DFT results

Crystal & Space group & Method & Remark & Rh$_{3}$In$_{2}$S$_{2}$–Rh$_{3}$Ga$_{2}$S$_{2}$ mixing energy (R$\bar{3}$m endmembers as reference) [meV/atom] \\
\hline
GaInRh$_{3}$S$_{2}$ & No. 166 & HSE06 & doubtful: the cell and its end members may not have kept one structure & 3.986 \\